*HCOOH → *CHOH + *O over Ni(111) by RPBE//rev-vdW-DF2 (remark: not checked against measurements) => Δ$_{r}$E for separately adsorbed species 0.46 eV
TiN (100), bare, reaction Mo(PhEt)2 → C16H19Mo* + H* (by C-H scission, on the surface's metal atoms; Mo(PhEt)2 = bis(ethylbenzene)molybdenum), 1.16 nm² surface unit cell by r2SCAN+rVV10 (remark: not checked against measurements; a structure isn't fully relaxed) => reaction energy to the adsorbed products, relative to the separated reactants -0.21 eV
C$_{2}$H$_{2}$* dissociation to 2 CH* on Ir(111) pre-covered with 3.9 C atoms/nm², 1.03 nm² surface supercell by optB88-vdW//rev-vdW-DF2 (remark: not checked against measurements; the search may have missed a lower arrangement of the layer) => Δ$_{r}$E for separately adsorbed species -0.18 eV
bare Ru(0001), reaction MoO2Cl2 → MoOCl2* + O* (dissociative adsorption), 1.01 nm² cell by r2SCAN+rVV10 (remark: not checked against measurements; other bonds change too) => reaction energy relative to the separated reactants -3.71 eV
CH$_{3}$* + O* -> CH$_{2}$* + OH* on Rh (111) by r2SCAN+rVV10//rev-vdW-DF2 (remark: not checked against measurements; the slab's lower magnetic state isn't used) => Δ$_{r}$E for separately adsorbed species 0.05 eV
the reaction Zn(N(CH3)2)* → Zn* + N(CH3)2* on Mo(110) by rev-vdW-DF2 (remark: this method puts whole depositions too far uphill) => Δ$_{r}$E for separately adsorbed species -0.55 eV
Re(0001) with 8.6 F per nm² on its terrace, etch step *ReF3 + *F → ReF4(g) (the Re is an adatom, and takes F from the terrace), 1.05 nm² cell by r2SCAN+rVV10 (remark: not checked against measurements) => reaction energy with the products still adsorbed -0.17 eV
clean W(110) surface, reaction HfCp(NMe2)3 → C11H22HfN3* + H* (by C-H scission; HfCp(NMe2)3 = (cyclopentadienyl)tris(dimethylamido)hafnium) at a full inhibitor layer of 1,2,4-triazole (bound by triazole → C2H3N3*; 2.7 per nm²), 1.48 nm² surface unit cell by rev-vdW-DF2//r2SCAN+rVV10 (remark: not checked against measurements; a product has no bond to the surface, and might desorb) => reaction energy to the adsorbed products, relative to the separated reactants -0.38 eV
Si(100)-(2×1), with one H on each dimer atom, etch step (*Si)2(*SiH)SiH + F(g) → (*Si)2(*SiH)Si• + HF(g) (F• taking H), 1.18 nm² cell by rev-vdW-DF2//r2SCAN+rVV10 (remark: not checked against measurements) => ΔE$_{r}$ from isolated reactants to desorbed products -2.74 eV, ΔE from separated reactants to adsorbed products, prior to desorption -2.89 eV, E$_{des}$ of the gaseous product 0.15 eV
amorphous HfO2 with 6.7 OH per nm², carrying the product of O-H* + MoO2Cl2 → O-MoO2Cl* + HCl, reaction MoO2Cl* + H2 → MoHOCl(OH)*, 1.19 nm² cell by r2SCAN+rVV10 (remark: not checked against measurements; one patch of a glass that a learned potential made) => reaction energy to the adsorbed products, relative to the separated reactants 0.25 eV
amorphous SiO$_{2}$ with 4.1 OH/nm², reaction O-[C4H12NSi]* + MoF6 → O-MoF5* + [C4H12NSi]F at a full inhibitor layer of bis(dimethylamino)dimethylsilane (bound by SiMe2(NMe2)2 + H* → SiC4H12N* + C2H7N; 2.1 per nm²), less one molecule per cell,, 1.45 nm² surface unit cell by HSE06-D3(BJ)//r2SCAN+rVV10 (remark: not checked against measurements; one patch of a glass that a learned potential made; the reference layer relaxed to a lower form; the slab has a lower form) => reaction energy to the adsorbed products, relative to the separated reactants 0.12 eV, overall energy change of reaction from isolated reactants to isolated products 0.12 eV
amorphous Ta2O5 with 4.7 OH per nm², reaction O-H* + Ru(tmm)(CO)3 → O-Ru(CO)3(tmm·H)* (Ru(tmm)(CO)3 = tricarbonyl(trimethylenemethane)ruthenium) at a full inhibitor layer of trimethoxy(propyl)silane (bound by Si(nPr)(OMe)3 + H* → SiC5H13O2* + CH4O; 1.6 per nm²), 1.27 nm² cell by optB88-vdW//r2SCAN+rVV10 (remark: not checked against measurements; one patch of a glass that a learned potential made; the slab has a lower form) => reaction energy to the adsorbed products, relative to the separated reactants -0.78 eV
SiCl$_{3}$F* ⟶ SiCl$_{2}$F* + Cl* at the Si-terminated (011) facet of RhSi (MnP structure type, lattice constants b < a < c) by RPBE//rev-vdW-DF2 (remark: not checked against measurements) => Δ$_{r}$E for separately adsorbed species -0.91 eV
reaction Mo(OH)* → Mo* + OH* on Si-terminated tetragonal MoSi$_{2}$(112) by rev-vdW-DF2 (remark: this method puts whole depositions too far uphill) => Δ$_{r}$E for separately adsorbed species 0.18 eV
bare C54 TiSi$_{2}$(001) surface, reaction HfCl4 → HfCl3* + Cl* at a full inhibitor layer of (dimethylamino)trimethylsilane (bound by SiMe3(NMe2) → SiC3H9* + C2H6N*; 1.3 per nm²), 1.57 nm² surface unit cell by r2SCAN+rVV10 (remark: not checked against measurements; the inhibitors move aside, over an unknown barrier; the slab has a lower form) => reaction energy to the adsorbed products, relative to the separated reactants -2.54 eV
the reaction MoOCl4* → MoCl4* + O* on Si-terminated Mo3Si(110) by RPBE//rev-vdW-DF2 (remark: this method puts whole depositions too far uphill) => Δ$_{r}$E for separately adsorbed species -0.07 eV
clean Cu(111) surface, reaction HfCp(NMe2)3 → Hf(C5H5)(NMe2)2* + NMe2* (HfCp(NMe2)3 = (cyclopentadienyl)tris(dimethylamido)hafnium) at a full inhibitor layer of 3-hexyne (bound by hexyne → C6H9* + ½ H2; 2.7 per nm²), less one molecule per cell,, 1.48 nm² surface unit cell by optB88-vdW//r2SCAN+rVV10 (remark: not checked against measurements; the inhibitors move aside, over an unknown barrier) => reaction energy to the adsorbed products, relative to the separated reactants 0.74 eV
dissociation of adsorbed HN(CH$_{3}$)$_{2}$ into adsorbed N(CH$_{3}$)$_{2}$ and H on the Ni/Si-terminated NiSi(111) surface by r2SCAN+rVV10//rev-vdW-DF2 (remark: not checked against measurements) => Δ$_{r}$E for separately adsorbed species -0.33 eV
AlN(0001) surface terminated by NH$_{2}$ on three quarters of the top Al and by NH$_{3}$ on the remaining quarter, reaction N-H* + Hf(OiPr)4 → N-Hf(OiPr)3* + iPrOH (Hf(OiPr)4 = tetraisopropoxohafnium), 1.00 nm² surface unit cell by HSE06-D3(BJ)//r2SCAN+rVV10 (remark: not checked against measurements; the polar slab has an unscreened field) => reaction energy to the adsorbed products, relative to the separated reactants -1.73 eV, overall energy change of reaction from isolated reactants to isolated products -1.34 eV, by-product desorption energy 0.40 eV
reaction Al(N(CH3)2)3* → Al(N(CH3)2)2* + N(CH3)2* on Al-terminated γ-TiAl(110) by optB88-vdW//rev-vdW-DF2 (remark: this method puts whole depositions too far uphill) => Δ$_{r}$E for separately adsorbed species -0.30 eV
*CH$_{2}$C(C)CH → *CH$_{2}$CC + *CH on the Al-terminated (100) facet of RuAl by RPBE//rev-vdW-DF2 (remark: not checked against measurements) => Δ$_{r}$E for separately adsorbed species 0.10 eV
elementary step Al(CH$_{3}$CH(CH$_{2}$)CH$_{3}$)F* → F* + Al(CH$_{3}$CH(CH$_{2}$)CH$_{3}$)* on the Al/Ir termination of IrAl(110) by r2SCAN+rVV10//rev-vdW-DF2 (remark: this method puts whole depositions too far uphill) => Δ$_{r}$E for separately adsorbed species 0.92 eV
α-AlF3(01-12) at its fivefold site, ligand transfer F* + Sn(acac)2 → acac* + SnF(acac), which hands acac to a top Al atom (originally bonded to 5 F), 1.92 nm² cell by ωB97M-V//r2SCAN+rVV10 (remark: not checked against measurements) => ΔE$_{r}$ from isolated reactants to desorbed products -1.50 eV, ΔE from separated reactants to adsorbed products, prior to desorption -2.60 eV, E$_{des}$ of the gaseous product 1.10 eV
the reaction cyclo[CH(SiI3)CHCHCHCH]* → cyclo[CH(SiI2)CHCHCHCH]* + I* on Si-terminated TaSi2(10-12) by RPBE//rev-vdW-DF2 (remark: not checked against measurements; the surface itself rearranges) => Δ$_{r}$E for separately adsorbed species -0.80 eV